{"compound": "P63/mmc WSe2(0001) on P63/mmc Al5C3N(0001)", "method": "r²SCAN+rVV10", "work of separation [J m-2]": 0.54, "shortest distance across the interface [Å]": 2.86, "interface dipole [eV]": -0.13}